crystal	space group	case	method	calculated electronic band gap [eV]
ScBiTe3	R3m, rhombohedral	two-dimensional structure, layer number N = 1	r²SCAN	0.74
InLuO3(001) slab	Pnma, orthorhombic	10.8 Å thick	HISS+SOC	3.90
SnMgSi2O6	C2/c, monoclinic	-	HSE	4.25
Y2BiTe	R-3m	(11-20) surface, 8.7 Å film	HSE	0.00